At the r²SCAN level, half-Heusler PdSbSc shows a largest component of the Pockels tensor of 2.85 pm/V, a maximum n³r of 186 pm/V, a maximum electro-optic figure of merit n³r/ε (ε along the field) of 9.60 pm/V and an index of refraction (n) of 4.026.

According to r²SCAN and r²SCAN+rVV10, CaLaPTe (R3m) has a largest component of the Pockels tensor of 2.15 pm/V, a maximum n³r of 51.7 pm/V and a maximum electro-optic figure of merit n³r/ε (ε along the field) of 3.00 pm/V.

According to r²SCAN and r²SCAN+rVV10, monoclinic BiS₂ (P2₁, no. 4) has a largest component of the Pockels tensor of 5.40 pm/V, a maximum n³r of 227 pm/V and a maximum electro-optic figure of merit n³r/ε (ε along the field) of 7.89 pm/V.

At the r²SCAN level, wurtzite-stannite Ag₂GeS₄Zn shows a largest component of the Pockels tensor of 3.83 pm/V, a maximum n³r of 64.3 pm/V and a maximum electro-optic figure of merit n³r/ε (ε along the field) of 6.98 pm/V.

According to r²SCAN, monoclinic Ag₂S₃Te (Cc, no. 9) has a largest component of the Pockels tensor of 9.22 pm/V, a maximum n³r of 178 pm/V and a maximum electro-optic figure of merit n³r/ε (ε along the field) of 17.6 pm/V.

At the r²SCAN level, Cu3TaSe3S (R3m) shows a largest component of the Pockels tensor of 0.86 pm/V, a maximum n³r of 14.0 pm/V and a maximum electro-optic figure of merit n³r/ε (ε along the field) of 2.10 pm/V.

According to r²SCAN, tetragonal BiGaPt₂Zr₂ (I-42d, no. 122) has a largest component of the Pockels tensor of 1.80 pm/V, a maximum n³r of 134 pm/V and a maximum electro-optic figure of merit n³r/ε (ε along the field) of 6.13 pm/V.

According to r²SCAN, trigonal AlPSi (P3m1, no. 156) has a largest component of the Pockels tensor of 0.95 pm/V, a maximum n³r of 25.3 pm/V and a maximum electro-optic figure of merit n³r/ε (ε along the field) of 2.40 pm/V.

According to r²SCAN, sulvanite-type Cu₃Se₄Ta has a largest component of the Pockels tensor of 0.79 pm/V, a maximum n³r of 13.2 pm/V, a maximum electro-optic figure of merit n³r/ε (ε along the field) of 1.94 pm/V and an index of refraction (n) of 2.562.

At the r²SCAN level, orthorhombic O₄PbSiSr (P2₁2₁2₁, no. 19) shows a largest component of the Pockels tensor of 2.30 pm/V, a maximum n³r of 17.1 pm/V and a maximum electro-optic figure of merit n³r/ε (ε along the field) of 0.85 pm/V.

According to r²SCAN, orthorhombic Mg₂O₄Si (Cmc2₁, no. 36) has a largest component of the Pockels tensor of 1.81 pm/V, a maximum n³r of 9.69 pm/V and a maximum electro-optic figure of merit n³r/ε (ε along the field) of 0.53 pm/V.

At the r²SCAN level, berlinite (AlPO4) (P3121) shows a largest component of the Pockels tensor of 0.29 pm/V, a maximum n³r of 1.01 pm/V and a maximum electro-optic figure of merit n³r/ε (ε along the field) of 0.22 pm/V.

At the r²SCAN level, tetragonal AlCuSe₄Zn₂ (I-42m, no. 121) shows a largest component of the Pockels tensor of 1.93 pm/V, a maximum n³r of 33.7 pm/V and a maximum electro-optic figure of merit n³r/ε (ε along the field) of 3.63 pm/V.

At the r²SCAN and r²SCAN+rVV10 level, tetragonal AlGaMgTe₄ (I-4, no. 82) shows a largest component of the Pockels tensor of 5.33 pm/V, a maximum n³r of 101 pm/V and a maximum electro-optic figure of merit n³r/ε (ε along the field) of 10.7 pm/V.

At the r²SCAN and r²SCAN+rVV10 level, orthorhombic BeTe₂Zn (Pmc2₁, no. 26) shows a largest component of the Pockels tensor of 2.22 pm/V, a maximum n³r of 44.9 pm/V and a maximum electro-optic figure of merit n³r/ε (ε along the field) of 4.76 pm/V.

According to r²SCAN, tetragonal Ba₂FO₃Sc (I4mm, no. 107) has a largest component of the Pockels tensor of 3.48 pm/V, a maximum n³r of 23.5 pm/V and a maximum electro-optic figure of merit n³r/ε (ε along the field) of 1.90 pm/V.

According to r²SCAN, rhombohedral In₂O₆SnZn (R3, no. 146) has a largest component of the Pockels tensor of 2.16 pm/V, a maximum n³r of 20.0 pm/V and a maximum electro-optic figure of merit n³r/ε (ε along the field) of 1.29 pm/V.

According to r²SCAN, alpha-AsGaO₄ has a largest component of the Pockels tensor of 1.02 pm/V, a maximum n³r of 5.01 pm/V and a maximum electro-optic figure of merit n³r/ε (ε along the field) of 0.83 pm/V.

At the r²SCAN level, orthorhombic Ca₃GeS₄ (Pmm2, no. 25) shows a largest component of the Pockels tensor of 148 pm/V, a maximum n³r of 2831 pm/V and a maximum electro-optic figure of merit n³r/ε (ε along the field) of 55.9 pm/V.

At the r²SCAN and r²SCAN+rVV10 level, orthorhombic BiGaS₃ (Ama2, no. 40) shows a largest component of the Pockels tensor of 3.68 pm/V, a maximum n³r of 51.6 pm/V and a maximum electro-optic figure of merit n³r/ε (ε along the field) of 5.97 pm/V.

According to r²SCAN, trigonal BaO₆PtTe (P312, no. 149) has a largest component of the Pockels tensor of 0.46 pm/V, a maximum n³r of 4.07 pm/V and a maximum electro-optic figure of merit n³r/ε (ε along the field) of 0.40 pm/V.

At the r²SCAN and r²SCAN+rVV10 level, TlSmP2Se6 (P21) shows a largest component of the Pockels tensor of 4.01 pm/V, a maximum n³r of 79.9 pm/V and a maximum electro-optic figure of merit n³r/ε (ε along the field) of 6.88 pm/V.

According to r²SCAN, cubic Cu₃MgScSe₄ (P-43m, no. 215) has a largest component of the Pockels tensor of 0.69 pm/V, a maximum n³r of 11.9 pm/V, a maximum electro-optic figure of merit n³r/ε (ε along the field) of 1.28 pm/V and an index of refraction (n) of 2.586.

At the r²SCAN level, Cd2GeSiP4 (I-4) shows a largest component of the Pockels tensor of 4.39 pm/V, a maximum n³r of 143 pm/V and a maximum electro-optic figure of merit n³r/ε (ε along the field) of 11.3 pm/V.